Computed values

Cd4ZnS4Se (space group Imm2), (010) surface, 8.1 Å film by PBEsol -> IP 5.81 eV
Sr3Cd2P4 (space group C2/m), (010) surface, 4.3 Å film by PBEsol -> IP 3.11 eV
Rb2MgCdF6(110) slab (space group Fm-3m, No. 225), 11.9 Å slab by r2SCAN -> IP 7.26 eV
In3Ga2As3Sb2(100) slab (space group Imm2, No. 44), 6.5 Å slab by HISS -> IP 5.09 eV
ordered Mg0.5Cd0.5Te(110) slab (space group Pmc21, No. 26), 7.9 Å slab by r²SCAN+D4 -> IP 5.82 eV
Na3ScF6 (space group P21/c), (001) surface, 16.2 Å film by r²SCAN-L -> IP 7.43 eV
CuAlTe2 (space group Pm, No. 6), ultrathin sheet, 1-layer-thick film by r²SCAN+D3(BJ) -> IP 4.72 eV
PbCO2Cl(110) slab (space group C2/m, No. 12), 16.6 Å slab by HSE12s -> IP 7.62 eV
InGa3N2As2(11-20) slab (space group P3m1, No. 156), 3.6 Å slab by PBEsol -> IP 5.37 eV
YAgSnTe3(110) slab (space group P21/m, No. 11), 7.6 Å slab by HSE06 -> IP 5.30 eV
AgGaSTe (space group Cc), (010) surface, 4.2 Å film by LDA -> IP 5.81 eV
ordered In0.75Ga0.25P(100) slab (space group I-42m, No. 121), 8.7 Å slab by HSE06 -> IP 5.67 eV
LiCl, thin (110)-oriented layer, ≈12 Å thick, Li → Cu substitution at the outermost Li sites by HSE06 -> IP 7.38 eV
CdSn2Te3(100) slab (space group I4/mmm, No. 139), 8.8 Å slab by OFR2 -> IP 4.57 eV
scheelite-type BaWO4(001) slab, 9.4 Å slab by PBEsol -> IP 7.00 eV
KNa2P (space group Pmmn), (010) surface, 6.4 Å film by PBEsol+D3(BJ)-ATM -> IP 2.66 eV